cubic GaRu₂Lu (space group Fm-3m, cubic); r²SCAN; shear modulus 59 GPa; tensile modulus 160 GPa
cubic Pd₃Sn(100)/cubic AlSb(100) junction; r2SCAN+rVV10 (remark: this method failed a lab check: work of separation); separation work 3.09 J m⁻²
orthorhombic Li₃PO₄(101)/orthorhombic Zn₂SnO₄(001) [spinel (100)] heterostructure; r2SCAN+rVV10 with HSE06 band edges; valence band step from Zn₂SnO₄ to Li₃PO₄ -1.83 eV; conduction band step from Zn₂SnO₄ to Li₃PO₄ 3.32 eV
cubic Th(111)/orthorhombic AlGaN₂(010) [wurtzite (10-10)] junction; r2SCAN+rVV10; d_min (film–substrate) 2.59 Å; interfacial dipole energy -0.313 eV
TiSi₂(111) (Fddd)/tetragonal MgSb₂O₆(100) junction; r2SCAN+rVV10; d_min (film–substrate) 1.63 Å; interfacial dipole energy -1.46 eV
cubic AlAs(110)/orthorhombic PbZrO₃(001) junction; r2SCAN+rVV10; separation work 1.20 J m⁻²; d_min (film–substrate) 1.77 Å; interfacial dipole energy 2.42 eV
tetragonal MoSi₂(001)/tetragonal GeO₂(100) junction; r2SCAN+rVV10 (remark: this method failed a lab check: work of separation); separation work 1.79 J m⁻²
Ba3Al on amorphous SiO2; r2SCAN with HSE06 band edges (remark: a learned potential made the glass; doubtful); hole barrier height 6.44 eV